First-principles data

r²SCAN gives In4N2PAs (I-4, tetragonal) a volume of 20.6 Å³/atom.